Computed values

According to HSE, an arsenic dopant on an indium site in In2S3 (space group R-3c) (substitution level 1/12) (remark: doubtful: it includes the strain energy of another functional's geometry) has a substitution energy of 2.05 eV.
At the r2SCAN+D3(BJ)-ATM level, an indium dopant on a calcium site (site 3 of 3) in CaSiO3-walstromite (substitution level 1/6) shows a substitution energy of 5.43 eV.
At the SevenNet-l3i5+D3(BJ) (machine-learned potential) level, a germanium dopant on a silicon site in ilmenite-type ZnSiO3 (substitution level 1/8) shows a substitution energy of 3.03 eV.
According to vdW-DF3-opt1, a strontium dopant on a cesium site in Zn4CsP3 (space group P4/mmm) (substitution level 1/4) (remark: doubtful: it includes the strain energy of another functional's geometry) has a substitution energy of -0.25 eV.
According to GGA-PBEsol, a barium dopant on a rubidium site (next to 2 Br and 4 Cl) in Rb4Cl3Br (space group I4/mmm) (substitution level 1/16) has a substitution energy of 0.56 eV.
According to PET-MAD-S 1.6 (machine-learned potential), a cadmium dopant on an indium site (next to 6 Pd) in In2Pd3PtY2 (space group P3m1) (substitution level 1/8) has a substitution energy of 0.54 eV.
According to MACE-MPA-0 (machine-learned potential), a tin dopant on an aluminum site in AlMg3Ba2 (space group R-3m) (substitution level 1/4) has a substitution energy of -1.13 eV.
According to HSE06+D3(BJ), a chlorine dopant on a sulfur site (site 4 of 4) in ZnPbS2 (space group P3m1) (substitution level 1/16) (remark: doubtful: it includes the strain energy of another functional's geometry) has a substitution energy of 0.29 eV.
According to MACE-MPA-0 (machine-learned potential), a cadmium dopant on a palladium site in B2 AlPd (substitution level 1/16) has a substitution energy of 2.39 eV.
According to GGA-PBEsol, a silicon dopant on an arsenic site in Ir4La2AsP3 (space group P-4m2) (substitution level 1/4) has a substitution energy of -0.77 eV.
At the r²SCAN level, an antimony dopant on a phosphorus site in Pb3Mg3P2TeO14 (space group P321) (substitution level 1/4) shows a substitution energy of 5.31 eV.
At the r²SCAN level, Pb substituting for V in ilmenite-type CuVO3 (space group R-3) (1 in 8) shows a substitution energy of 6.42 eV.
At the r²SCAN level, a zirconium dopant on a barium site in CaC2-type BaO2 (substitution level 1/16) (remark: doubtful: the cells may differ in a second way, such as a distortion that only some of them made, so their differences needn't come from the stated change) shows a substitution energy of -1.75 eV.
According to HSE, O substituting for C in Ni3C (space group R-3c) (1 in 8) (remark: doubtful: it includes the strain energy of another functional's geometry) has a substitution energy of -0.58 eV.
At the LDA level, an aluminum dopant on a germanium site in NiIrGe2Si2 (space group R-3m) (substitution level 1/8) (remark: doubtful: it includes the strain energy of another functional's geometry) shows a substitution energy of -0.80 eV.
According to PET-OMat-S (machine-learned potential), Au substituting for Nb in NbTe4 (space group C2/c) (1 in 6) has a substitution energy of 2.47 eV.
According to GGA-PBEsol, In substituting for V in Ba2VS4 (space group I4/mmm) (1 in 5) has a substitution energy of 1.84 eV.
At the rMS-RPBEl level, a zirconium dopant on a tin site in fluorite-type Sn2Pt (substitution level 1/16) (remark: doubtful: it includes the strain energy of another functional's geometry) shows a substitution energy of -1.28 eV.
At the PET-OMat-S (machine-learned potential) level, a molybdenum dopant on a cadmium site in CdCN2 (space group R-3m) (substitution level 1/8) shows a substitution energy of 0.89 eV.
At the WC level, a copper dopant on a palladium site in In4Ag2PdBa (space group R-3m) (substitution level 1/4) (remark: doubtful: it includes the strain energy of another functional's geometry) shows a substitution energy of 1.33 eV.
At the r²SCAN level, a tellurium dopant on a bromine site in HPbSeBr (space group C2/m) (substitution level 1/6) (remark: doubtful: it includes the strain energy of another functional's geometry) shows a substitution energy of 2.29 eV.
At the PET-OMat-S (machine-learned potential) level, a manganese dopant on a ruthenium site in RuW2Ta2 (space group I4/mmm) (substitution level 1/5) shows a substitution energy of 0.27 eV.
According to GGA-PBEsol, a zinc dopant on an indium site in In2Pd5Ge (space group Pbam) (substitution level 1/8) has a substitution energy of 0.08 eV.
At the MACE-MPA-0 (machine-learned potential) level, an indium dopant on an aluminum site in Al2Ta3C (space group P4_132) (substitution level 1/8) shows a substitution energy of 1.05 eV.
At the r2SCAN+D3(BJ)-ATM level, a strontium dopant on a lanthanum site in Pd3La2Ca (space group P4/mmm) (substitution level 1/8) shows a substitution energy of 0.27 eV.
At the PET-OMat-S (machine-learned potential) level, a zinc dopant on a magnesium site (site 1 of 2) in Pt12CrMg3 (space group P4/mmm) (substitution level 1/6) shows a substitution energy of 1.04 eV.
According to r2SCAN+D3(BJ), As substituting for Te (site 7 of 8) in NbWMo2Te8 (space group Pm) (1 in 32) has a substitution energy of 0.43 eV.
At the HSE level, a silicon dopant on an indium site (next to 2 P and 2 Sb) in In4P3Sb (space group Pmm2) (substitution level 1/16) (remark: doubtful: it includes the strain energy of another functional's geometry) shows a substitution energy of 1.48 eV.
At the r2SCAN+rVV10 level, Ir substituting for Ru (6-fold site) in Sc4Ru7Ge6 (space group Im-3m) (1 in 14) shows a substitution energy of -0.70 eV.
According to GGA-PBEsol, a gold dopant on a tantalum site in M'-TaLuO4 (substitution level 1/4) has a substitution energy of 11.46 eV.
At the PET-OMat-S (machine-learned potential) level, a gallium dopant on an indium site (next to 4 N) in AlIn3N3P (space group P3m1) (substitution level 1/12) shows a substitution energy of -0.76 eV.
According to PET-OMat-S (machine-learned potential), a tin dopant on a gallium site in Bi4GaIn3 (space group P-43m) (substitution level 1/4) has a substitution energy of 0.00 eV.